Q: What does r2SCAN+U give for the (10-3) facet of Ni9O10Zn in P-1, #2?
A: The surface energy is 1.10 J/m2.

Task: estimate the r2SCAN result for the (101) surface of BaZnPF in P4/nmm.
Answer: surface energy 0.62 J/m2

Q: What does r2SCAN give for the (11-23) facet of O6VY3 in R-3, #148 (remark: may be polar)?
A: The surface energy is 1.31 J/m2.

Q: What does r2SCAN give for the (101) facet of GaInTe4Zn in I-4, #82?
A: The surface energy is 0.35 J/m2.

Q: What does r2SCAN+rVV10 give for the (113) facet of ordered Mg0.5Cd0.5Te in P-4m2, #115?
A: The surface energy is 0.56 J/m2.

Task: estimate the r2SCAN result for the (10-17) surface of ScInTe3 in R3m.
Answer: surface energy 0.38 J/m2

Task: estimate the r2SCAN result for the (001) facet of CsInS2 in C2/c, #15.
Answer: surface energy 0.21 J/m2

Q: What does r2SCAN+rVV10 give for the (001) facet of HfMgN2 in I41/amd, #141?
A: The surface energy is 1.63 J/m2.

Task: estimate the r2SCAN result for the (110) facet of GaS6Y3 in Cmc21, #36.
Answer: surface energy 0.63 J/m2

Task: estimate the r2SCAN result for the (10-11) facet of AlCNbTi in P63mc, #186.
Answer: surface energy 2.37 J/m2

Q: What does r2SCAN give for the (001) surface of SrLa4Al4TiO15 in Pmma?
A: The surface energy is 1.36 J/m2.

Q: What does r2SCAN give for the (01-15) facet of HfN4YZr2 in R3m, #160?
A: The surface energy is 1.90 J/m2.

Q: What does r2SCAN give for the (100) surface of Ag2CdGeS4 in Pna21?
A: The surface energy is 0.28 J/m2.

Q: What does r2SCAN+rVV10 give for the (001) surface of KGaSb4 in Pnma (remark: may be polar)?
A: The surface energy is 0.55 J/m2.

Q: What does r2SCAN+U give for the (0001) facet of AlFeO3 in R-3, #148?
A: The surface energy is 1.38 J/m2.

Q: What does r2SCAN give for the (130) facet of Hf2NSnZr in Cmcm, #63?
A: The surface energy is 1.46 J/m2.